With r2SCAN+rVV10, we obtain for wurtzite GaN with Be on 4.17% of the cation sites and Hf on 4.17% of the cation sites (stress-free, one quasi-random Ga44Be2Hf2N48 cell, single domain) (remark: not checked against measurements) a piezoelectric coefficient e33 of 0.84 C m⁻², a piezoelectric coefficient e31 of -0.42 C m⁻², a piezoelectric coefficient e15 of -0.29 C m⁻² and a piezoelectric stress constant e31,f of a clamped thin film of -0.65 C m⁻².
With RPBE on r2SCAN geometries, we obtain for the In–vacancy pair moving on the N sublattice in TiTaN2 (I4_1/amd) (an ordered alloy) (remark: not checked against measurements) a solute–vacancy binding enthalpy at 0 K (positive when the pair is bound) of 0.74 eV.
Calculations on the Al_Y-O_i complex in C-type Y2O3 (charge -2, C1 symmetry, local vibrational mode: the 2nd highest of 5, mainly a stretch of O-Al) with PBEsol at r2SCAN's lattice (remark: its lab check passed, but had no case like this) yield a harmonic frequency ω of 680 1/cm.
Calculations on Sn on B's site beside O on N's site in free-standing monolayer h-BN with HSE06 hybrid DFT (remark: such sites, shapes and spins missed their lab check) yield a M_tot (spin only, q = +1) of 1 Bohr magnetons, a minimum Sn–N distance for defect charge +1 of 2.11 Å, a Bader charge of the Sn atom in charge state +1 of 1.33 e, a minimum O–B distance for defect charge +1 of 1.42 Å, a Bader charge of the O atom in charge state +1 of -1.61 e and a M_tot (spin only, q = 0) of 0.0 Bohr magnetons.
With rev-vdW-DF2, we obtain for HCOOH* on PF3-precovered Ru(0001), 2.9 PF3 nm⁻² (1.02 nm² cell) a d_min(O–Ru), adsorbate O to surface Ru of 2.16 Å, a longest intra-adsorbate O-C bond length of 1.30 Å, a r(C–H) within the adsorbate of 1.10 Å and a r(O–H) within the adsorbate of 1.02 Å.
Calculations on O at a vacancy trap on the C sublattice of Ta2C (P-3m1) (O next to 6 Ta, including the vacancy's formation, O taken from O2 gas, removed C referred to the pure element) with r2SCAN meta-GGA (remark: not checked against measurements) yield a heat of solution without zero-point correction of -1.14 eV and a solution energy E_sol including zero-point energy of -1.12 eV.
Calculations on one impact of a neutral 25 eV Ar atom on adsorbate-free monoclinic HfO2(001) surface after reconstruction (incident along the normal, on a line that passes 1.65 Å from O 0.1 Å below the top and 1.17 Å from O 1.7 Å below the top, slab at 0 K, at the moment of the greatest force on the projectile) with r2SCAN+rVV10 on r2SCAN geometries (remark: not checked against measurements; one trajectory, not a mean) yield an E_pot − E_pot(slab at rest, projectile at ∞) of 7.47 eV.
Calculations on the Co_Zr defect in baddeleyite (ZrO2) (charge +2, spin 5/2, about C1 symmetry, nucleus: O with 1 Co at 1.92 Å and 3 Zr at 2.21 to 2.40 Å, 1.92 Å from the atom with the most spin) with DD-PBE0 on HSE06 geometries (remark: a lower, rearranged state exists; the ground state is unsure) yield a ¹⁷O isotropic hyperfine coupling constant of -3.89 MHz, a ¹⁷O dipolar hyperfine coupling T (A∥ = a_iso + 2T) of 1.66 MHz, a ¹⁷O quadrupole coupling constant of -4.31 MHz and a Voronoi atomic spin population ρ of 0.071 electrons.
With DFT-LDA, we obtain for polar orthorhombic (Pca21) HfO2 with La on 6.25% of the cation sites and H on 3.12% of the anion sites (stress-free, one quasi-random Hf30La2O62H2 cell) (remark: not checked against measurements) a mean electronic dielectric constant of 5.17.
With r2SCAN meta-GGA, we obtain for an O atom (bonded to 3 Ga; 3.75 Å from the defect) at interstitial H (charge -1; as a hydroxyl; nearest metals Ga at 2.4 Å, Ga at 2.6 Å, In at 2.7 Å, Ga at 2.9 Å and In at 2.9 Å) in non-crystalline In-Ga oxide of metal composition In:Ga = 1:2 (remark: not checked against measurements; a learned potential made the glass; metals trap two of the electrons, and in HSE06 such forms are almost never as stable as charge +1; includes a lasting rearrangement of the glass; without the cell's charged background, about 0.2 eV higher per unit of positive charge; with the core hole its sign may differ) an O 1s BE shift (initial state only) vs. mean O BE of the defect-free film of 0.61 eV and an initial-state O 1s core-level binding energy shift relative to the same atom in the defect-free structure of 0.06 eV.
With DFT-LDA, we obtain for AbC AcB-stacked PtSSe on SnS2, with PtSSe ordered Se-Pt-S from the bottom (sites lettered from the bottom, anions in capitals, strained to a common lattice) (remark: not checked against measurements) an interlayer distance between facing atomic planes of 2.835 Å, an electrostatic potential difference (vacuum above minus vacuum below) of -573.0 mV, an interlayer shear mode (SM) frequency for rigid layers of 19.6 1/cm and an interlayer breathing mode of rigid layers of 32.2 1/cm.
Calculations on an O atom (bonded to 4 Zn at 1.93 to 2.04 Å) in non-crystalline In-Zn oxide of metal composition In:Zn = 1:5 (defect-free, quenched sample 4) with HSE06 on r2SCAN geometries (remark: such values missed their lab check; a learned potential made the glass) yield an electric quadrupole coupling constant C_Q of the O-17 nucleus of -2.37 MHz.
Calculations on the reaction SiH3CH3(g) + H* → SiH2CH3* + H2(g) (exchange with a surface group; the two bonds swap partners) at a surface Si atom on hydrogen-covered silicon (111) surface (1.15 nm² cell) with r2SCAN+rVV10 yield a difference in zero-point energy between the transition state and the adsorbed state of -0.06 eV, a ΔE_ZPE of the TS with respect to the separated reactants of -0.04 eV, a zero-point energy correction to the adsorption energy before reaction of 0.02 eV and a change in zero-point energy from the separated reactants to the separated products of -0.11 eV.
Calculations on the aqueous equilibrium [Fe(C3H2O4)(H2O)4] ⇌ [Fe(C3H2O4)(OH)(H2O)2]⁻ + H2O + H⁺ (ligand, in any protonation state: malonate) with r2SCAN-D4/SMD//B3LYP-D4 with no outer waters and a literature proton hydration energy (remark: the same calculation in ωB97M-V/SMD missed its lab check; the method's mean absolute error on like measurements is 4.0 log units) yield a pKa value at 25 °C of 9.2.
Calculations on the etch step (*Ge)(*Si)GeCl2 + Cl(g) → (*Si)GeCl3 + *Ge• (Cl• breaking the Ge-Ge back bond; once the site has reacted with 1 Cl2) on Si0.5Ge0.5(100)-(2×1), with one Cl on each dimer atom (at a site where one Ge atom starts bonded to Cl at 2.18, Cl at 2.27, Si at 2.44, Ge at 2.53 Å, 1.22 nm² cell) with transition-state theory on RPBE//r2SCAN+rVV10 (remark: r2SCAN+rVV10 missed its lab check on barriers; includes the strain of a crowded layer; one random arrangement of the alloy; semilocal DFT tends to lower or remove radicals' barriers; the saddle may be that of another motion; without the halogen atom's spin-orbit coupling) yield a log10 of the reaction rate per free site (s⁻¹) from the gas at 1 Torr and 25 °C of 1.7, a log10 of the reaction rate per free site (s⁻¹) from the gas at 1 Torr and 250 °C of 2.7 and a log10 of the reaction rate per free site (s⁻¹) from the gas at 1 Torr and 600 °C of 3.3.
Calculations on the band of the antisymmetric N-H stretch of NH2 bonded to Hf (2 modes per cell) at the reacting site before the step N-H* + N-Hf(NH2)3* → (N)2Hf(NH2)2* + NH3 (earlier: HfCl4 binds at N-H and loses Cl as HCl, then NH3 replaces the grafted group's Cl with NH2, releasing HCl (three times)) on AlN(10-10) with all Al on-top sites singly occupied by NH2 and all N on-top sites by H (0.9 nm² cell) with rev-vdW-DF2 (remark: not checked against measurements) yield an integrated IR absorption intensity per cell, polarised along the surface normal of 2.6 km/mol.